Simulation summary

PBEsol predicts that K₂SCl₆ in Fm3̄m, No. 225 has a mean electron mass of 0.47 electron masses. r2SCAN predicts that the magnesium cadmium zinc telluride MgCd₂ZnTe₄ in Cm, No. 8 has a mean electron mass of 0.13 electron masses. optB88-vdW gives the scandium gallium aluminum nitride ScGaAl₂N₄ in Pm, No. 6 a mean electron mass of 0.29 electron masses. PBEsol+D3 predicts that BaCdOS in P6₃mc, No. 186 has a mean electron mass of 0.23 electron masses. LAK predicts that KBaSb in F-43m (remark: doubtful) has a mean electron mass of 1.42 electron masses. r²SCAN+D3(BJ)-ATM predicts that the barium strontium oxide Ba₅SrO₆ in C2/m, No. 12 (remark: doubtful) has a mean electron mass of 0.51 electron masses. rVV10 gives Ge₃S₂I₂ in C2/m, No. 12 (remark: doubtful) a mean electron mass of 0.21 electron masses. r²SCAN+D4 gives Sr₂ZnO₂I₂ in I4/mmm, No. 139 a mean electron mass of 0.37 electron masses. PBEsol predicts that Ba₂Y₂AgAuTe₆ in Amm2, No. 38 has a mean electron mass of 0.78 electron masses. PBEsol predicts that Rb₂SbSnH in P2₁/m, No. 11 has a mean electron mass of 0.15 electron masses. TASK predicts that CuSbSe in Pnma, No. 62 (remark: doubtful: the gap is so narrow that the bands may be inverted) has a mean electron mass of 0.27 electron masses. rev-vdW-DF2 gives a sheet of Sn2PtS4Se2 in Cm (1 layer) a mean electron mass of 0.78 electron masses. r²SCAN+D3(BJ) predicts that the indium gallium sulfide InGaS₃ in Cmc2₁, No. 36 has a mean electron mass of 0.24 electron masses. TASK gives the strontium hafnium zirconium oxide Sr₂HfZrO₆ in P4/m, No. 83 a mean electron mass of 0.55 electron masses. HSE06 predicts that Li2AlGaSeTe3 in P1 (remark: doubtful) has a mean electron mass of 0.54 electron masses. PBEsol+D3(BJ) predicts that Al₅P₃As₂ in Cm, No. 8 (remark: doubtful) has a mean electron mass of 0.32 electron masses. r²SCAN+D3(BJ) predicts that a 2D slab of gallium tin iodide Ga₂SnI₆ in R3, No. 146 (layer count 2) has a mean electron mass of 0.62 electron masses. TASK gives SiSbSe₃ in R3̄, No. 148 a mean electron mass of 0.25 electron masses. PBEsol gives MgZnCdSe₂Te in Cmc2₁, No. 36 a mean electron mass of 0.11 electron masses. r²SCAN+rVV10 gives the calcium hafnium zirconium nitride Ca₃HfZr₂N₆ in C2/m, No. 12 (remark: doubtful) a mean electron mass of 0.29 electron masses. HISS gives a sheet of WSSe in Pnma (3 layers) (remark: doubtful) a mean electron mass of 0.54 electron masses. r2SCAN predicts that the cesium mercury thallium chloride CsHgTlCl₆ in P312, No. 149 has a mean electron mass of 1.04 electron masses. HISS predicts that ZnInPS in R3m, No. 160 has a mean electron mass of 0.17 electron masses. OFR2 gives Na₆TeSeH₂ in Fm3̄m, No. 225 a mean electron mass of 0.32 electron masses.